Computed values

We ran optB88-vdW//r²SCAN+rVV10 on the reaction O-H* + Hf(NMe2)4 → O-Hf(NMe2)3* + HNMe2 (Hf(NMe2)4 = tetrakis(dimethylamido)hafnium) at a full inhibitor layer of 1,2-ethanedithiol (bound by ethanedithiol + OH* → C2H5S2* + H2O; 3.3 per nm²) on amorphous HfO2 with 6.7 OH per nm² (1.19 nm² cell) (remark: not checked against measurements; from a constrained structure, not a true saddle; one patch of a glass that a learned potential made) and found that its transition-state energy relative to the separated reactants is 0.61 eV, its transition-state energy relative to the adsorbed state is 1.65 eV and its transition-state energy difference between the inhibited and uninhibited surfaces (inhibited − uninhibited, each at its best site) is 2.62 eV. We ran rev-vdW-DF2//r²SCAN+rVV10 on RuO4 adsorbed on a full inhibitor layer of 1-hexyne (bound by BuCCH → C6H9* + ½ H2; 6.3 per nm²) on clean (0001) surface of ruthenium (1.57 nm² cell) (remark: not checked against measurements; the adsorbed precursor is ionized, so this holds only at about one per cell) and found that its molecular adsorption energy (negative if bound) is -0.70 eV. We ran rev-vdW-DF2//r²SCAN+rVV10 on the reaction Si-H* + MoCl5 → Si-MoCl4* + HCl on hydrogen-passivated Si0.5Ge0.5(100)-(2×1) surface with a single H on every dimer atom (1.22 nm² cell) (remark: r2SCAN+rVV10 missed its lab check on barriers; one random arrangement of the alloy) and found that its transition-state energy relative to the adsorbed state is 0.72 eV and its transition-state energy relative to the separated reactants is -0.07 eV. When tricarbonyl(trimethylenemethane)ruthenium adsorbed on a full inhibitor layer of p-toluidine (bound by toluidine → C7H8N* + ½ H2; 4.0 per nm²), less one molecule per cell, on bare Cu(111) (1.48 nm² cell) is calculated with r²SCAN+rVV10, the shortest O–H distance between the molecule and an inhibitor (O in the molecule, H in the inhibitor) is 2.58 Å, the z-position of the precursor Ru relative to the top heavy atom of the undisturbed layer is 0.9 Å and the adsorbate net charge from Bader analysis is -0.02 e. We ran HSE06-D3(BJ)//r²SCAN+rVV10 on the reaction Si-H* + Hf(NEtMe)4 → Si-NEtMe* + HfH(NEtMe)3 (Hf(NEtMe)4 = tetrakis(ethylmethylamido)hafnium) on α-cristobalite SiO2(101) with 4.9 Si-H per nm² (1.63 nm² cell) (remark: not checked against measurements) and found that its reaction energy from the separated reactants to the adsorbed products is -0.35 eV, its ΔEr for non-interacting reactants going to non-interacting products is 0.05 eV and its ΔE_des (gaseous product) is 0.40 eV. We ran transition-state theory on r²SCAN+rVV10 on the reaction Ta(NtBu)(NMe2)3 → C10H26N4Ta* + H* (by C-H scission; Ta(NtBu)(NMe2)3 = (tert-butylimido)tris(dimethylamido)tantalum) at a full inhibitor layer of butanethiol (bound by BuSH → C4H9S* + ½ H2; 6.1 per nm²), less one molecule per cell, on clean (110) surface of tungsten (1.48 nm² cell, gas at 10 Pa) (remark: not checked against measurements; from a constrained structure, not a true saddle; the reference layer relaxed to a lower form; with estimated vibrations) and found that its activation energy of the reaction from the adsorbed state, from the local Arrhenius slope at 250 °C is 2.85 eV, its log₁₀ of the Arrhenius prefactor for the surface reaction starting from the adsorbed state, in s⁻¹, at 250 °C is 9.1, its log10[k(250 °C)/s⁻¹] for the adsorbed precursor state reacting is -18.3 and its log10 of the reaction probability per surface collision at 250 °C is -32.1. When the reaction Ru(tmm)(CO)3 → Ru(tmm)(CO)2* + CO* (Ru(tmm)(CO)3 = tricarbonyl(trimethylenemethane)ruthenium) at a full inhibitor layer of phenol (bound by phenol → C6H5O* + ½ H2; 5.6 per nm²) on pristine (100) surface of TiN (1.78 nm² cell, gas at 10 Pa) is calculated with transition-state theory on optB88-vdW//r²SCAN+rVV10 (remark: not checked against measurements; a surface atom is drawn up, over an unknown barrier; from a constrained structure, not a true saddle; the final products' energy is unknown; with estimated vibrations), the lg(r_net / s⁻¹) per site, competing pathways excluded, T = 150 °C is -68.3, the lg(r_net / s⁻¹) per site, competing pathways excluded, T = 250 °C is -55.7 and the lg(r_net / s⁻¹) per site, competing pathways excluded, T = 350 °C is -47.1. When the reaction [C5H7O2]* + MoF6 → F* + [C5H7O2]MoF5* at a full inhibitor layer of acetylacetone (enol) (bound by Hacac → C5H7O2* + ½ H2; 3.3 per nm²) on clean (110) surface of molybdenum (1.54 nm² cell) is calculated with r²SCAN+rVV10, the reacting Mo–O bond distance at the saddle point is 2.18 Å, the shorter active Mo-F distance in the transition state is 2.22 Å and the longer of the two Mo-F distances involved in the reaction at the transition state is 2.48 Å. When the reaction Ru(acac)2(CO)2 → RuC12H14O6* (in which the surface's Si-N bond parts; Ru(acac)2(CO)2 = bis(acetylacetonato)dicarbonylruthenium) on a-Si3N4 with an areal density of 4.3 per nm² for NH2 and 4.3 per nm² for NH (2.33 nm² cell) is calculated with ωB97M-V//r²SCAN+rVV10 (remark: not checked against measurements; its edge-sharing tetrahedra may be unusually reactive; one patch of a glass that a learned potential made; the slab has a lower form), the reaction energy from the separated reactants to the adsorbed products is -0.84 eV. We ran transition-state theory on rev-vdW-DF2//r²SCAN+rVV10 on the reaction MoCl5 → MoCl4* + Cl* at a full inhibitor layer of (dimethylamino)trimethylsilane (bound by SiMe3(NMe2) → SiC5H14N* + ½ H2; 1.9 per nm²), less one molecule per cell, on bare cubic TaN(100), distorted (1.54 nm² cell, gas at 10 Pa) (remark: not checked against measurements; its electronic state is in doubt; the ideal slab's distortion is peculiar to this cell; the product can fall back, so it assumes a further step that takes 1 s; with estimated vibrations) and found that its lg(r_net / s⁻¹) per site, competing pathways excluded, T = 250 °C is 0.8, its lg(r_net / s⁻¹) per site, competing pathways excluded, T = 400 °C is 0.6 and its lg(r_net / s⁻¹) per site, competing pathways excluded, T = 550 °C is 0.5. When the reaction Si-H* + MoOCl4 → Si-Cl* + MoHOCl3 on Si(100)-(2×1), with one NH2 and one H on each dimer, and every NH2 on the same side of the row (1.18 nm² cell) is calculated with HSE06-D3(BJ)//r²SCAN+rVV10 (remark: not checked against measurements), the ΔEr for non-interacting reactants going to non-interacting products is -0.54 eV. When the reaction HfCp(NMe2)3 → C11H22HfN3* + H* (by C-H scission; HfCp(NMe2)3 = (cyclopentadienyl)tris(dimethylamido)hafnium) on bare Pt(111) (1.07 nm² cell) is calculated with rev-vdW-DF2//r²SCAN+rVV10 (remark: not checked against measurements; its electronic state is in doubt), the ΔEr for forming the adsorbed products from the non-interacting reactants, with the surface annealed is -2.83 eV. We ran transition-state theory on r²SCAN+rVV10 on the reaction [C6H7N]* + HfCl4 → [C6H7N]·HfCl4 at a full inhibitor layer of aniline (bound by aniline → aniline*; 0.9 per nm²) on Al2O3 (amorphous, 7.2 surface F per nm²) (1.11 nm² cell, gas at 10 Pa) (remark: not checked against measurements; no saddle was found; one patch of a glass that a learned potential made; the products lie above the transition state; the slab has a lower form; with estimated vibrations) and found that its lg(r_net / s⁻¹) per site, competing pathways excluded, T = 150 °C is -10.1, its lg(r_net / s⁻¹) per site, competing pathways excluded, T = 250 °C is -5.2 and its lg(r_net / s⁻¹) per site, competing pathways excluded, T = 350 °C is -3.4. We ran r²SCAN+rVV10 on the reaction O-H* + Hf(NMe2)4 → O-Hf(NMe2)3* + HNMe2 (Hf(NMe2)4 = tetrakis(dimethylamido)hafnium) at a full inhibitor layer of bis(dimethylamino)dimethylsilane (bound by SiMe2(NMe2)2 + H* → SiC4H12N* + C2H7N; 2.0 per nm²) on amorphous MoO3 surface bearing 4.1 OH groups per square nanometer, a model of the native oxide on Mo metal (1.46 nm² cell) (remark: not checked against measurements; one patch of a glass that a learned potential made) and found that its reaction energy from the separated reactants to the adsorbed products is -1.90 eV and its ΔEr for non-interacting reactants going to non-interacting products is -0.85 eV.